Compound, Symmetry, System, Method, Remark, Result
Si(100)-(2×1) surface with every surface dimer terminated by one F per atom, -, "etch step (*Si)2(*SiF)SiF + F(g) → (*Si)(*SiF)SiF2 + *Si• (F• breaking the Si-Si back bond), 1.18 nm² surface cell", r2SCAN+rVV10, -, d(Si–F) of the new bond in the product 1.59 Å
gas-phase ion-pair formation e⁻ + InCpMe → InMe⁺ + Cp⁻ + e⁻, -, -, r2SCAN-D4//ωB97X-D3(BJ), not checked against measurements, 0 K thermochemical threshold energy 6.85 eV
TiSi, Pnma, "randomly placed Ti vacancies, 12.0 per 100 lattice sites, or 24% of the Ti sites", LDA on PBEsol geometries, -, "electronic density of states at the Fermi energy, N(E_F) 0.58 states/(eV atom)"
"Ru(0001), with a quarter layer of O in hcp hollows (2×2)", -, "surface Ru atom (bonded to 9 Ru, and to Cl of the adsorbate; 1.2 Å below the adsorbate-free surface's top heavy atom) beside intact adsorbed BCl3, coverage 0.99 per nm²", r2SCAN on r2SCAN+rVV10 geometries, "at best metastable, as a reacted form is lower", "net Bader charge of the ruthenium atom in the ground state 0.10 e; final-state partial charge on Ru from Bader analysis, including the charge of the core hole -0.19 e"
Si2CN4, Aea2, As on Si's site, r2SCAN, this charge state isn't settled, "closest arsenic–nitrogen distance, charge state -3 1.92 Å; off-center distance of the As dopant, charge state -3 1.10 Å"
"hydroxylated monoclinic HfO2(-111), with 2.3 terminal OH and 2.3 bridging OH per nm²", -, "intact adsorbed MeOH, coverage 0.76 per nm²", r2SCAN on r2SCAN+rVV10 geometries, -, change in vacuum level on adsorption (after minus before) -0.35 eV
Al, "Fm-3m, No. 225", "(111) cleavage through a layer of interstitial O, 3.63 O atoms/nm² (1 per 4 primitive surface cells), charge-neutral supercell, cleaved between atomic layers 2.30 Å apart", r2SCAN, -, traction at a rigid opening displacement of 0.25 Å 9.71 GPa; traction at a rigid opening displacement of 0.36 Å 10.3 GPa; traction at a rigid opening displacement of 0.45 Å 10.1 GPa; traction at a rigid opening displacement of 0.65 Å 8.44 GPa; traction at a rigid opening displacement of 0.9 Å 6.44 GPa; traction at a rigid opening displacement of 1.4 Å 3.84 GPa
the gas-phase dissociative ionization e⁻ + ZrCl3(OPh) → ZrCl3⁺ + OPh + 2 e⁻, -, -, PBE0-D3(BJ)//ωB97X-D3(BJ), not checked against measurements, 0 K thermochemical threshold energy 11.93 eV
InGaZnO4 in a low-density amorphous state at 4.75 g/cm³, -, "O atom (bonded to 1 In and 2 Ga at 1.82 to 2.10 Å) (the lower in coupling of 2 such), defect-free, melt-quenched sample 4", r2SCAN with semicore states, such values missed their lab check; a learned potential made the glass, C_Q (e²qQ/h) of ¹⁷O 3.93 MHz
Ga segregated at the Σ5 (210)[001] symmetric tilt grain boundary in fcc Ag, -, "most stable site, solute coverage of 1 atom per 0.75 nm²", r2SCAN, -, solute-to-nearest-Ag distance for the Ga solute 2.61 Å; net atomic charge of the Ga solute (Bader) 0.30 e; Voronoi polyhedral volume of the Ga solute atom 15.7 Å³
"near-interfacial V_O in an amorphous Al2O3/InGaZnO4 bilayer, both layers amorphous", -, "0.2 Å into the amorphous InGaZnO4 from interface 1, total charge 0, reaction: the O vacancy + H2 → 2 H on its cations", HSE06, one path at one site in one model; not checked against measurements, E_FS − E_IS 0.40 eV
ReO2(OH)⁺ formation from gas-phase ReO3(OH) (e⁻ + ReO3(OH) → ReO2(OH)⁺ + O + 2e⁻), -, -, PBE0-D3(BJ)//ωB97X-D3(BJ), not checked against measurements, 0 K thermochemical threshold energy 15.28 eV
gaseous Ga(C5Me5), -, name: (pentamethylcyclopentadienyl)gallium, binary-encounter-Bethe (BEB) theory on Hartree-Fock orbitals with an ωB97M-V threshold, not checked against measurements, total electron impact ionisation cross-section at 8 eV 0.157 Å²; total electron impact ionisation cross-section at 10 eV 1.69 Å²; total electron impact ionisation cross-section at 12 eV 3.13 Å²; total electron impact ionisation cross-section at 15 eV 5.37 Å²; total electron impact ionisation cross-section at 20 eV 11.1 Å²; total electron impact ionisation cross-section at 30 eV 19.3 Å²
the reaction SiH4* + Cl* → SiH3* + HCl* on Ni/Si-terminated NiSi(111), -, -, RPBE//rev-vdW-DF2, not checked against measurements, reaction energy with each species adsorbed separately 0.62 eV
normal-density amorphous SiO2 generated by bond switching, -, "one NH3 molecule, TS geometry at one supercell's bottleneck, ringed by 7 Si and 7 O atoms and centred 1.94 Å from the nearest atom of the empty host, with a closest H–O contact of 1.79 Å", r2SCAN+rVV10, the glass is a bond-switching model, "maximum guest harmonic frequency in the frozen-host approximation 3520 1/cm; ω_harm of the guest (2nd highest mode, fixed host) 3460 1/cm; ω_harm of the guest (3rd highest mode, fixed host) 3350 1/cm; 4th highest harmonic vibrational wavenumber of the guest in the rigid glass 1640 1/cm; 5th highest harmonic vibrational wavenumber of the guest in the rigid glass 1640 1/cm; 6th highest harmonic vibrational wavenumber of the guest in the rigid glass 1370 1/cm"
wurtzite GaN carrying Be on the cation sublattice at 2.08% site occupancy and O on the anion sublattice at 2.08% site occupancy, -, "zero external stress, single Ga47BeN47O SQS cell, lowest-lying free (unconstrained) switching path found, 48-f.u. cell", r2SCAN+rVV10, not checked against measurements, energy barrier for polarization reversal 119.3 meV per formula unit
F at the Σ11 [1-10] symmetric tilt grain boundary with (113) boundary plane in fcc Rh, -, "substituted for Rh, areal solute concentration 2.78 atoms/nm²", LAK + Landauer transport, the same calculation in r2SCAN missed its lab check on pure metals' clean boundaries, added area-specific resistance vs. the undoped boundary 0.136 fΩ m²; RA product 0.322 fΩ m²; average reflection probability R 43.4 %; Landauer conductance per unit cross-sectional area 1.349 ×10¹⁵ S/m²
gaseous Zr(NHtBu)(OMe)3, -, -, PBE0-D3(BJ), -, "Zr-N internuclear separation (center-ligand) 2.050 Å; Zr-O internuclear separation (center-ligand) 1.931 Å; q_IAO of the central Zr 1.56 e; q_Bader(Zr), central atom 2.59 e"
one Mo atom adsorbed on two Cu monolayers grown pseudomorphically on Co(0001), -, -, RPBE, not checked against measurements; the added element's arrangement is assumed, adatom migration barrier for hopping in the most favorable direction 0.011 eV
clean C54-TiSi2(001) slab, -, "surface Si atom (bonded to 2 Si and 4 Ti, and to C of the adsorbate; level with the adsorbate-free surface's top heavy atom) beside reacted hexafluorobutadiene (split into C4F3 (on Si and Ti) and 3 × F (on Ti)), at a coverage of 0.64/nm²", PBEsol ΔSCF on r2SCAN+rVV10 geometries, "its lab check passed, but had no case like this; the thin slab distorts; the surface is metastable, as it has a lower form; other products may be lower", "E_B(Si 2p3/2) (E_F = 0, calibrated to one experimental line) 99.60 eV; Si 2p3/2 chemical shift referenced to the substrate's own Si 2p3/2 line 0.44 eV"
pair of neutral Mn and Rh atoms in vacuum, -, "ΔE = E_pair − ΣE_atom, lowest electronic state identified", scalar-relativistic CCSD(T), not checked against measurements, interaction energy at a separation of 0.7 Å 541.0 eV; interaction energy at a separation of 0.8 Å 305.3 eV; interaction energy at a separation of 0.9 Å 179.2 eV; interaction energy at a separation of 1 Å 107.6 eV; interaction energy at a separation of 1.1 Å 64.41 eV; interaction energy at a separation of 1.2 Å 38.12 eV
HF + SiH2F(SiH3) reaction yielding SiH2F2 + SiH4 in water, -, "1 M undissociated species in pure water, implicit solvent only", r2SCAN-D4/SMD//B3LYP-D4, checked against only a few measurements; the continuum hydrates HF too weakly, Gibbs free energy change for the reaction at 25 °C -142.9 kJ mol⁻¹
SnTa3S6, P63/mcm, r2SCAN structure, HSE06, -, mean Fermi velocity v_F 5.01 ×10⁵ m/s
an antiparallel bilayer of HfSe2 on ZrSe2 in AbC CbA stacking, -, "sites lettered from the bottom, anions in capitals, strained to a common lattice", HSE06-D3(BJ) on r2SCAN+rVV10 geometries, "not checked against measurements; sensitive to the layer spacing, which this method didn't relax", energy difference relative to the AbC AcB stacking configuration 116.30 meV per unit cell